Calculated properties

Within RPBE, TiNb7N12 in Pm (compare: mixture) is found to have a volume calculated with the RPBE functional of 10.11 Å3/atom and a RPBE formation energy of -0.751 eV atom⁻¹.